Within GW (G0W0@PBE), scheelite-type CaSeO4 is found to have a computed band gap of 6.17 eV.
scandium tantalum oxide (ScTa3O9) (space group Pnma) was studied in GGA-PBEsol, where its bulk modulus equals 147 GPa.
Within GGA-PBEsol, Al4Te3Se3 (space group Cm) is found to have a hole mass (harmonic mean over directions) of 0.490 m_e.
Within SevenNet-0 (machine-learned potential), Nb2AlC MAX phase (space group P63/mmc) is found to have an energy of formation of -0.56 eV/atom.